Calculated properties

[r2SCAN+rVV10] Ta4AsTe5 (C2/m): atomic volume = 25.6 Å³/atom
[r²SCAN] WOCl2 (I41/amd, no. 141): atomic volume = 23.5 Å³/atom
[PBE] CoZnGa2 (P42/mnm, no. 136): atomic volume = 15.7 Å³/atom
[r²SCAN] MoReOs2 (Cmcm, no. 63): atomic volume = 14.6 Å³/atom
[r²SCAN] KMnCl4 (R-3, no. 148): atomic volume = 26.8 Å³/atom
[r²SCAN] MnBO3 (R-3, no. 148): atomic volume = 9.0 Å³/atom
[r2SCAN+D4] AsHF6 (P1, no. 1): atomic volume = 11.8 Å³/atom
[r²SCAN] ThNi4Al (Cmmm, no. 65): atomic volume = 14.4 Å³/atom
[r²SCAN] Ca2ZnAl3 (P63/mmc): atomic volume = 20.7 Å³/atom
[r2SCAN+U+rVV10] RbMnWBr6 (P-6m2, no. 187): atomic volume = 34.4 Å³/atom
[r²SCAN] U2TaC2 (C2/m, no. 12), spin polarisation off: atomic volume = 14.2 Å³/atom
[PBE] Cs6EuTe4 (P-43m, no. 215): atomic volume = 64.2 Å³/atom